Simulation summary

melt-quenched amorphous InGaZnO4 (quench rate 3 K/ps), O atom (bonded to 1 In, 1 Ga and 2 Zn at 1.80 to 2.23 Å), pristine, quenched model 8 by LAK on r²SCAN geometries (remark: such values missed their lab check; a learned potential made the glass) -> NQCC C_Q for ¹⁷O -2.50 MHz